## quartz (SiO₂) [P3₂21], complex formed by a C-for-Si substitution and a F-for-O substitution (CSi–FO), most stable geometry for each charge state
DD-r2SCAN results
remark: depends on the cell's size; not checked against measurements
lowest principal elastic dipole moment at charge -1 and EF = Ev (positive sign: defect expands the lattice): -17.8 eV
intermediate principal value of the elastic dipole tensor (positive = expansive) for charge state -1, Fermi level at the VBM: -6.6 eV
most positive principal value of the elastic dipole tensor for charge state -1, Fermi level pinned at the VBM (positive for an expansive defect): 1.6 eV